## clean Ru(0001), reaction Ru(EtCp)2 → C14H17Ru* + H* (by C-H scission; Ru(EtCp)2 = bis(ethylcyclopentadienyl)ruthenium) at a full inhibitor layer of thiophene (bound by thiophene → C4H4S*; 2.5 per nm²), less one molecule per cell,, in-plane cell area 1.57 nm²
r2SCAN+rVV10 results
remark: an unconfirmed saddle
Bader partial charge on the reacting Ru atom in the transition-state structure: 0.14 e
Bader partial charge on the reacting C atom in the transition-state structure: -0.26 e
Bader partial charge on the reacting H atom in the transition-state structure: -0.06 e